DFT results

subsurface interstitial S under the Pd(100) surface, 1.6 S atoms/nm², most stable site up to 2.15 Å deep / rev-vdW-DF2 (remark: a host atom moved far off its site) / ν_min(S) (lowest of 3 modes, fixed host) 268 cm-1 / vibrational wavenumber of S in the frozen host (intermediate mode of three) 270 cm-1 / highest of the three S normal-mode frequencies in a rigid host 405 cm-1
subsurface interstitial S under the Mo(111) surface, 1.9 S atoms/nm², most stable site 2.15 to 4.3 Å deep / rev-vdW-DF2 (remark: metastable, as a structure with a displaced host atom lies over 1 eV lower) / ν_min(S) (lowest of 3 modes, fixed host) 340 cm-1 / vibrational wavenumber of S in the frozen host (intermediate mode of three) 355 cm-1 / highest of the three S normal-mode frequencies in a rigid host 564 cm-1
atomic sulfur occupying a subsurface interstice of the stepped Rh(211) facet, S: 1.4 at./nm², strongest-binding site ≤ 2.15 Å deep / rev-vdW-DF2 (remark: a host atom moved far off its site) / ν_min(S) (lowest of 3 modes, fixed host) 290 cm-1 / vibrational wavenumber of S in the frozen host (intermediate mode of three) 291 cm-1 / highest of the three S normal-mode frequencies in a rigid host 441 cm-1